compound; symmetry; system; method; remark; result; measured
Mg2Sn2SbPAs2; P1; -; DFT-HSE06; -; calculated smallest direct gap 1.156 eV; -
Ga2Sb4N3P3; P3m1; -; HSEsol; -; volume 19.5 Å³ per atom; -
NaLiNb2Se4; P-3m1; -; DD-r2SCANH; -; calculated smallest direct gap 1.860 eV; -
CaTi2O5; P-1; on the lattice of CaGe2O5; r2SCAN0; -; "onset of strong absorption (10 per μm) 6.051 eV; reflectance at 589 nm 11.81 %; refractive index at 589 nm 2.047; extinction coefficient at 589 nm 0.000; refractive index at 193 nm 3.063; extinction coefficient at 193 nm 0.512"; -
Ca3Ta2O3S4; P63; -; vdW-DF-cx; -; calculated band gap 0.00 eV; -
θ-Al2Cu; I4/mcm; -; DFT-r2SCAN; -; energy of formation -0.16 eV per atom; formation enthalpy -9.75 kcal/mol (298 K)
AlW4Mo5; P4/mmm; -; DFT-r2SCAN; -; volume 15.7 Å³ per atom; -
TiSe2; Pbcn; on the lattice of PbSe2; DFT-HSE06; doubtful; extinction coefficient at 589 nm 1.799; -
Na2AlFeO4; P2/m; -; DFT-r2SCAN; -; energy of formation -2.29 eV per atom; -
Co4PdCu; P-6; +1.6% uniaxial strain along [11-20]; DFT-HSE06; -; calculated band gap 0.00 eV; -
Fe5Ir; Amm2; -; SOGGA11; doubtful: the cell isn't fully relaxed; volume 11.5 Å³ per atom; -
Nb2Mo3Se10; Cm; -3.6% biaxial strain in the (001) plane; GFN1-xTB (tight binding); doubtful: it relaxed to a cell whose proportions differ from the given one's by over 8%; volume 17.7 Å³ per atom; -
CrGaB2O6; R-3; spins up-up-down; TASK; -; calculated band gap 2.85 eV; -
Ti2NbVO8; P2/m; -; DFT-PBEsol; -; "lattice constant a 4.621 Å; lattice constant b 2.967 Å; lattice constant c 9.307 Å; density 4.783 g/cm³; mean distance to the nearest neighbour 1.933 Å; β of the conventional cell 90.86 °"; -
ordered Mo1.5W0.5TiC3; P-3m1; -; PET-OMAD-S (machine-learned potential); without LO-TO splitting; top optical phonon 700 cm⁻¹; -
InGa4AlN6; P3; -1% uniaxial strain along [0001]; DFT-r2SCAN; -; "lattice constant a 5.613 Å; lattice constant c 5.183 Å; density 5.926 g/cm³; mean distance to the nearest neighbour 1.933 Å; shortest distance from In to its first shell of neighbours 2.139 Å; longest distance from In to its first shell of neighbours 2.169 Å"; -